DFT results

formula & symmetry & system & method & minimum In–P distance at maximum stress among atoms that are neighbors in the unstrained crystal [Å] & max. In-P interatomic distance at max. stress (zero-strain neighbor list) [Å] \\
\hline
cubic InP & F$\bar{4}$3m, no. 216 & under a constant hydrostatic tension of 2 GPa, in tension along [100], other stresses relaxed, stress and strain counted from the hydrostatic state & r2SCAN & 2.83 & 2.83 \\